crystal	system	theory	remark	quadrupole coupling C_Q of ¹¹⁵In [MHz]
low-density a-InGaZnO4 (ρ = 4.75 g/cm³)	In atom (bonded to 5 O at 2.02 to 2.38 Å), defect-free quenched configuration #3	LAK on r2SCAN geometries	such values missed their lab check, which had only other elements; a learned potential made the glass	-362